Calculated properties

PBEsol predicts that a substitutional S impurity at the O site in a sheet of H$_3$OCl (1 in 4) (remark: doubtful: it relaxed to a cell whose proportions differ from the given one's by over 8%) has an electron affinity χ of 2.0 eV.
HSE06 gives monoclinic Zn$_7$InS$_8$ (Cm) (close pair) a calculated largest gap near E$_F$ of 1.331 eV and a calculated HOMO-LUMO gap of 0.951 eV.
r²SCAN+D3(BJ) predicts that N substituting for O (site 3 of 3) in Mg3Zn2O5 (R-3m) (1 in 20) has a cell spin magnetic moment of 1 μ_B and a largest atomic spin magnetic moment of 0.476 μ_B.
PBEsol predicts that a (0 1 0) slab of monoclinic ordered In$_{0.75}$Ga$_{0.25}$P (Cm) (10.2 Å film) has a specific surface energy of 0.6 J/m².
r2SCAN gives the (010) surface of SiO2 (Pna21) (14.2 Å film) a specific surface energy of 2.2 J/m². In experiments on SiO2 (amorphous, fused silica), the mean surface energy is 0.3 J/m² (approximate, solid-vapour).
PBEsol predicts that neutral Li at an interstitial site in antiferrodistortive STO (40-atom cell) has a maximum atomic displacement in the host lattice of 0.343 Å.
PBE gives orthorhombic ordered PbS$_{0.8}$Se$_{0.2}$ (Immm) a calculated min. direct gap of 0.469 eV.
LDA gives a neutral vacant N site (site 2 of 6) in trigonal In$_3$GaAl$_2$N$_6$ (P3m1) (36-atom cell, from the pure elements) (remark: doubtful: it includes the strain energy of another functional's geometry) a formation energy E$_f$ of 4.1 eV.